Computed values

r2SCAN with spin-orbit coupling predicts that cubic gallium arsenide has a signed inversion gap at the r2SCAN level (positive if normal, negative if inverted) of 0.94 eV.

r2SCAN+U gives trigonal F6 Mg1 Ni2 (space group P-31m) a phonon mean free path at 50% cumulative lattice thermal conductivity at room temperature (BTE, r2SCAN+U) of 22.9 nm and a four-phonon contribution to the total scattering rate of heat-carrying phonons at room temperature (BTE, r2SCAN+U) of 6.2 %.

r2SCAN, Reuss's bound at 300 K predicts that tetragonal N4 Sc4 Zr1 (space group I4/m) has a BR (300 K, r2SCAN) of 169.5 GPa.

r2SCAN gives monoclinic Mg3 O6 W1 (11-3) (space group P2₁/c) a surface formation energy of 1.18 J/m^2.

r2SCAN gives the (110) surface of Fe3GaSi2 (space group P4/mmm) (no spin) a surface formation energy of 2.15 J/m^2.

r2SCAN predicts that tetragonal Co1 Zn2 (space group I4₁/amd) has a mass density of 8.28 g/cm^3, an E_hull (compound itself excluded from the hull) of 46 meV/atom, a cohesive energy of 2.58 eV atom⁻¹ and a density of states at the Fermi level of 0.42 per eV per atom.

r2SCAN predicts that YAl3Ge3 (space group P63mc) has a volume per atom of 21.6 Å³ per atom.

r2SCAN, from the optical spectrum predicts that hexagonal Sn4 Zr5 (space group P6₃/mcm) has a Drude plasma frequency of 2.88 eV.

HSE06 predicts that trigonal Ca1 O8 Zn7 (space group P3m1) has a net magnetization of 0.00 Bohr magnetons per atom.

r2SCAN+rVV10 gives rhombohedral Mg1 Se1 Te1 Zn1 (space group R3m) a r2SCAN Boltzmann-transport lattice thermal conductivity κl along the best-conducting direction at room temperature of 14.95 W/mK.

r2SCAN+rVV10 gives orthorhombic strontium hydride (011) a surface formation energy of 0.69 J/m^2.

r2SCAN predicts that orthorhombic Rh1 Si1 Ti1 (112) (space group Pnma) has a vacuum work function of 4.52 eV.

r2SCAN predicts that tetragonal Fe3 Ir1 (space group P4/mmm) has an enthalpy of formation of -0.16 eV atom⁻¹.

HSE06 predicts that tetragonal Ba1 Mg1 O6 Sr1 Te1 (space group P4/nmm) has a volume per atom of 12.9 Å³ per atom.

r2SCAN+U predicts that CuFeGa4O8 (space group I-4m2) has a shear modulus G of 71 GPa and a Young modulus of 191 GPa.

strained cells' levels (r2SCAN, without spin-orbit coupling) predicts that tetragonal Be1 Cd1 Ge2 P4 (space group I-4) has a deformation potential Ξ of the conduction band of 2.5 eV.